Simulation summary

Q: What does transition-state theory on HSE06-D3(BJ)//r2SCAN+rVV10 give for the reaction O-H* + Ru(EtCp)2 → O-Ru(EtCp)* + EtCpH (Ru(EtCp)2 = bis(ethylcyclopentadienyl)ruthenium) at a full inhibitor layer of 3-hexyne (bound by hexyne + H* → C6H11*; 2.5 per nm²) on a-HfO2 with a surface OH coverage of 6.7 per nm² (supercell area 1.19 nm², p_gas = 10 Pa) (remark: not checked against measurements; from a constrained structure, not a true saddle; one patch of a glass that a learned potential made; with estimated vibrations)?
A: The log10 of the net rate per site in s⁻¹, ignoring competing reactions (150 °C) is -28.5, the log10 of the net rate per site in s⁻¹, ignoring competing reactions (250 °C) is -23.4 and the log10 of the net rate per site in s⁻¹, ignoring competing reactions (350 °C) is -19.9.

Q: What does transition-state theory on ωB97M-V//r2SCAN+rVV10 give for the reaction O-H* + RuCpEt(CO)2 → O-Ru(C5H5)(CO)2* + C2H6 (RuCpEt(CO)2 = dicarbonyl(cyclopentadienyl)(ethyl)ruthenium) on a-Al2O3 with a surface OH coverage of 7.2 per nm² (supercell area 1.11 nm², p_gas = 10 Pa) (remark: r2SCAN+rVV10 missed its lab check on sticking probabilities; includes a surface proton's move; one patch of a glass that a learned potential made; the saddle may be that of another motion; the slab has a lower form; with estimated vibrations)?
A: The log10 of the net rate per site in s⁻¹, ignoring competing reactions (150 °C) is -10.5, the log10 of the net rate per site in s⁻¹, ignoring competing reactions (250 °C) is -8.9, the log10 of the net rate per site in s⁻¹, ignoring competing reactions (350 °C) is -7.7 and the log10 of the net rate per site in s⁻¹, ignoring competing reactions (450 °C) is -6.9.

Task: estimate the transition-state theory on ωB97M-V//r2SCAN+rVV10 result for the reaction O-H* + Zr(NMe2)4 → O-Zr(NMe2)3* + HNMe2 (Zr(NMe2)4 = tetrakis(dimethylamido)zirconium) on SiOCH model surface of methylated a-SiO2 (2.8 Si-CH3/nm², 1.4 OH/nm²) (supercell area 1.45 nm², p_gas = 10 Pa) (remark: r2SCAN+rVV10 missed its lab check on sticking probabilities; an upper limit; no saddle was found; one patch of a glass that a learned potential made; the slab may have a lower form).
Answer: log10 of the net rate per site in s⁻¹, ignoring competing reactions (150 °C) 4.2, log10 of the net rate per site in s⁻¹, ignoring competing reactions (250 °C) 4.1, log10 of the net rate per site in s⁻¹, ignoring competing reactions (350 °C) 4.1 and log10 of the net rate per site in s⁻¹, ignoring competing reactions (450 °C) 4.1

Q: What does transition-state theory on optB88-vdW//r2SCAN+rVV10 give for the reaction Hf(NMe2)4 → C8H23HfN4* + H* (by C-H scission; Hf(NMe2)4 = tetrakis(dimethylamido)hafnium) at a full inhibitor layer of 1,3-dimethylimidazol-2-ylidene (bound by IMe → C5H7N2* + ½ H2; 3.8 per nm²) on clean Ru(0001) surface (supercell area 1.57 nm², p_gas = 10 Pa) (remark: not checked against measurements; a higher saddle may lie on the way; a product has no bond to the surface, and might desorb; with estimated vibrations)?
A: The log10 of the net rate per site in s⁻¹, ignoring competing reactions (150 °C) is -31.3, the log10 of the net rate per site in s⁻¹, ignoring competing reactions (250 °C) is -26.6 and the log10 of the net rate per site in s⁻¹, ignoring competing reactions (350 °C) is -23.3.